Within SevenNet-0 (machine-learned potential), NiCuAl$_{2}$ (Cm) is found to have an atomic volume of 13 Å^3/atom.

Within PBEsol, CsCl-type LuPd is found to have an elastic stiffness constant C$_{44}$ of 45.08 GPa, a VRH Poisson's ratio of 0.335, a polycrystalline longitudinal sound velocity of 3.748 km s⁻¹, a transverse wave speed c$_{T}$ in a polycrystalline solid of 1.867 km s⁻¹ and a Θ$_{D}$ (elastic) of 231.6 K.